| Formula | Space group | System | Functional | Remark | Result |
|---|---|---|---|---|---|
| orthorhombic Mg6Pd5Sn | Immm | (001) slab, 13.3 Å slab | DFT-r2SCAN | - | nearest-neighbor distance averaged over all atoms 2.717 Å; slab thickness between the outermost nuclei 11.62 Å; minimum atomic pair distance r_min 2.628 Å |
| hexagonal MnPtGe | P-6m2 | (11-20) slab, 10.6 Å slab | DFT-PBEsol | - | nearest-neighbor distance averaged over all atoms 2.538 Å; slab thickness between the outermost nuclei 9.015 Å; minimum atomic pair distance r_min 2.446 Å |
| Zn2Al3 | P-3m1 | (10-10) surface, 9.7 Å film | DFT-r2SCAN | - | nearest-neighbor distance averaged over all atoms 2.717 Å; slab thickness between the outermost nuclei 8.689 Å; minimum atomic pair distance r_min 2.674 Å |
| SrRuFeO6 | P312 | (11-20) surface, 5.0 Å film | DFT-r2SCAN | - | nearest-neighbor distance averaged over all atoms 1.848 Å; slab thickness between the outermost nuclei 5.970 Å; minimum atomic pair distance r_min 1.648 Å |
| orthorhombic TaMoSi | Pnma | (100) slab, 10.2 Å slab | DFT-r2SCAN | - | nearest-neighbor distance averaged over all atoms 2.502 Å; slab thickness between the outermost nuclei 8.949 Å; minimum atomic pair distance r_min 2.368 Å |
| orthorhombic HfO2 | Pmn21 | (100) slab, 5.1 Å slab | DFT-HSE06 | - | nearest-neighbor distance averaged over all atoms 2.015 Å; slab thickness between the outermost nuclei 3.834 Å; minimum atomic pair distance r_min 1.978 Å |
| orthorhombic Fe5Ir | Cmmm | (010) slab, 4.3 Å slab | DFT-r2SCAN | - | nearest-neighbor distance averaged over all atoms 2.509 Å; slab thickness between the outermost nuclei 2.884 Å; minimum atomic pair distance r_min 2.509 Å |
| NP-LaPdSn | - | (001) slab, 7.9 Å slab | DFT-r2SCAN | - | nearest-neighbor distance averaged over all atoms 2.775 Å; slab thickness between the outermost nuclei 6.635 Å; minimum atomic pair distance r_min 2.652 Å |
| tetragonal Co2Ni | I4/mmm | (100) slab, 4.9 Å slab | DFT-r2SCAN | - | nearest-neighbor distance averaged over all atoms 2.340 Å; slab thickness between the outermost nuclei 3.542 Å; minimum atomic pair distance r_min 2.309 Å |
| Ti4TaRu3Cu2 | R3m | (11-20) surface, 6.5 Å film | DFT-r2SCAN | - | nearest-neighbor distance averaged over all atoms 2.573 Å; slab thickness between the outermost nuclei 4.452 Å; minimum atomic pair distance r_min 2.467 Å |
| monoclinic HfPt4S4Se6 | Cm | sheet, number of layers: 1 | r2SCAN+D3(BJ) | - | nearest-neighbor distance averaged over all atoms 2.453 Å; thickness t measured between outermost atomic centres 3.266 Å; a 3.640 Å; lattice constant b 30.82 Å |
| Sr2Pb | Pnma | (001) surface, 20.2 Å film | DFT-r2SCAN | - | nearest-neighbor distance averaged over all atoms 3.378 Å; slab thickness between the outermost nuclei 18.45 Å; minimum atomic pair distance r_min 3.328 Å |
| orthorhombic NbVN2 | Imm2 | (100) slab, 5.7 Å slab | DFT-PBEsol | - | nearest-neighbor distance averaged over all atoms 2.016 Å; slab thickness between the outermost nuclei 4.203 Å; minimum atomic pair distance r_min 1.948 Å |
| tetragonal WPtNi | I4mm | (110) slab, 9.6 Å slab | DFT-r2SCAN | - | nearest-neighbor distance averaged over all atoms 2.549 Å; slab thickness between the outermost nuclei 7.728 Å; minimum atomic pair distance r_min 2.486 Å |
| orthorhombic Fe5Ni6Cu | Cmmm | (010) slab, 15.8 Å slab | DFT-PBEsol | - | nearest-neighbor distance averaged over all atoms 2.454 Å; slab thickness between the outermost nuclei 14.10 Å; minimum atomic pair distance r_min 2.423 Å |
| tetragonal Cs4KAu5 | P4/mmm | (110) slab, 5.9 Å slab | DFT-r2SCAN | - | nearest-neighbor distance averaged over all atoms 3.438 Å; slab thickness between the outermost nuclei 3.219 Å; minimum atomic pair distance r_min 3.075 Å |
| tetragonal La3CoBi | I4/mcm | (100) slab, 11.2 Å slab | DFT-r2SCAN | - | nearest-neighbor distance averaged over all atoms 2.712 Å; slab thickness between the outermost nuclei 10.42 Å; minimum atomic pair distance r_min 2.276 Å |
| monoclinic Tl2ReBr6 | C2/m | sheet, 2-layer stack | r2SCAN+rVV10 | not the ground state | nearest-neighbor distance averaged over all atoms 2.689 Å; thickness t measured between outermost atomic centres 9.019 Å; average layer-to-layer distance 6.089 Å |
| ZrNiSi2 | Cmcm | (001) surface, 3.8 Å film | DFT-r2SCAN | - | nearest-neighbor distance averaged over all atoms 2.429 Å; slab thickness between the outermost nuclei 2.247 Å; minimum atomic pair distance r_min 2.291 Å |
| WSeTe | C2/m | sheet, 1 layer | r2SCAN+D3(BJ) | - | nearest-neighbor distance averaged over all atoms 2.615 Å; thickness t measured between outermost atomic centres 3.738 Å; a 3.358 Å; lattice constant b 6.221 Å |
| monoclinic RhBr3 | C2/m | sheet, number of layers: 1 | HSE06+D3 | - | nearest-neighbor distance averaged over all atoms 2.476 Å; thickness t measured between outermost atomic centres 2.798 Å; a 6.307 Å |
| MnSn | P6/mmm | (10-11) surface, 10.6 Å film | DFT-r2SCAN | - | nearest-neighbor distance averaged over all atoms 2.697 Å; slab thickness between the outermost nuclei 10.66 Å; minimum atomic pair distance r_min 2.664 Å |
| Hf2TaS4Se2 | C2/m | sheet, 3 layers | r2SCAN+D3(BJ) | - | nearest-neighbor distance averaged over all atoms 2.526 Å; thickness t measured between outermost atomic centres 15.37 Å; average layer-to-layer distance 6.052 Å |
| In2BiTe | Cmcm | (110) surface, 9.1 Å film | DFT-r2SCAN | - | nearest-neighbor distance averaged over all atoms 2.944 Å; slab thickness between the outermost nuclei 7.718 Å; minimum atomic pair distance r_min 2.870 Å |
| rhombohedral ThNF | R-3m | (10-10) slab, 6.9 Å slab | DFT-r2SCAN | - | nearest-neighbor distance averaged over all atoms 2.286 Å; slab thickness between the outermost nuclei 6.337 Å; minimum atomic pair distance r_min 2.019 Å |
| orthorhombic SrMg2Ag | Cmcm | (001) slab, 4.2 Å slab | DFT-r2SCAN | - | nearest-neighbor distance averaged over all atoms 2.898 Å; slab thickness between the outermost nuclei 2.952 Å; minimum atomic pair distance r_min 2.790 Å |
| tetragonal Mg2LaPd2 | I4/mmm | (100) slab, 6.2 Å slab | DFT-r2SCAN | - | nearest-neighbor distance averaged over all atoms 2.745 Å; slab thickness between the outermost nuclei 4.372 Å; minimum atomic pair distance r_min 2.610 Å |
| In3Ga2As3Sb2 | Imm2 | (010) surface, 8.7 Å film | DFT-r2SCAN | - | nearest-neighbor distance averaged over all atoms 2.598 Å; slab thickness between the outermost nuclei 7.419 Å; minimum atomic pair distance r_min 2.434 Å |
| monoclinic W2P3 | C2/m | (100) slab, 10.4 Å slab | DFT-r2SCAN | - | nearest-neighbor distance averaged over all atoms 2.412 Å; slab thickness between the outermost nuclei 8.756 Å; minimum atomic pair distance r_min 2.251 Å |
| rhombohedral MnPtF6 | R-3 | (10-10) slab, 7.6 Å slab | DFT-r2SCAN | not the ground state | nearest-neighbor distance averaged over all atoms 1.895 Å; slab thickness between the outermost nuclei 8.506 Å; minimum atomic pair distance r_min 1.722 Å |
| tetragonal ThCuPO | P4/nmm | (100) slab, 3.9 Å slab | DFT-r2SCAN | - | nearest-neighbor distance averaged over all atoms 2.289 Å; slab thickness between the outermost nuclei 2.462 Å; minimum atomic pair distance r_min 2.285 Å |
| cubic Ba2ZnIn | Fm-3m | (110) slab, 11.6 Å slab | DFT-r2SCAN | - | nearest-neighbor distance averaged over all atoms 3.431 Å; slab thickness between the outermost nuclei 9.074 Å; minimum atomic pair distance r_min 3.385 Å |